r²SCAN predicts that a sheet of FePd2O6 in P-31m (1 layer) has a magnetic moment of 0.44 μB/atom.
GGA-PBEsol gives Hf3MnRu2 in #123 a magnetic moment of 0.05 μB/atom.
PBEsol+SOC predicts that UWB4 in #65 (remark: doubtful) has a magnetic moment of 0.05 μB/atom.
r²SCAN predicts that MnCu2Ga3 in P4/mmm has a magnetic moment of 0.55 μB/atom.
rev-vdW-DF2 predicts that the (110) surface of TiMnCoGe in F-43m (8.1 Å film) has a magnetic moment of 0.33 μB/atom.
GGA-PBEsol predicts that Fe3CoNi3 in #160 has a magnetic moment of 1.57 μB/atom.
r²SCAN+rVV10 gives La3CrAl3Ge2(10-10) in #189 (18.6 Å thin film) a magnetic moment of 0.38 μB/atom.
GGA-PBEsol gives RbMgMnCl6(1 0 0) in #5 (9.8 Å thin film) a magnetic moment of 0.44 μB/atom.
LDA predicts that Cd2CuP2O8 in #2 has a magnetic moment of 0.00 μB/atom.
HSE gives a freestanding sheet of NiV2F12 in #2 (1-layer-thick film) a magnetic moment of 0.13 μB/atom.
HSE gives MnCoSn4 in #97 a magnetic moment of 0.78 μB/atom.
r²SCAN+D4 gives CuAuO2(10-10) in #194 (7.7 Å thin film) a magnetic moment of 0.00 μB/atom.